O impurity at the Σ5 (310)[001] symmetric tilt grain boundary in face-centered cubic Ir, 1 solute atom per 0.94 nm² by RPBE (remark: the same calculation in r2SCAN missed its lab check) -> segregation energy from a substitutional site in bulk Ir (negative if bound) (most stable site) -1.41 eV